Q: What does MACE-MPA-0 (machine-learned potential) give for CdZn6O7 [Imm2] (+0.8% biaxial strain in the (010) plane)?
A: The energy relative to the unstrained cell is 0.955 meV/atom and the mean in-plane stress, positive in tension is 1.472 GPa.

Q: What does MACE-MPA-0 (machine-learned potential) give for HfTaNbC3 [P3m1] (remark: without LO-TO splitting)?
A: The highest zone-center phonon is 637 cm-1.

Task: estimate the DFT (LDA) result for PbRuO3 [Imma].
Answer: computed band gap 0.00 eV

Experiment gives SiC (cubic, F-43m) a smallest direct gap of 6.0 eV (300 K).
Task: estimate the DFT-PBEsol result for 4H-SiC [P63mc] (started as P63mc (form 1)).
Answer: computed smallest direct gap 3.244 eV